r2SCAN predicts that Ti_Si at the (131) twin boundary in C54 TiSi$_{2}$ (substituting on the most compressed Si site, one antisite atom per 0.73 nm², with a the shortest axis and c the longest) (remark: not checked against measurements) has a segregation energy relative to a substitutional site in bulk TiSi$_{2}$ (negative = favorable segregation) of -0.35 eV.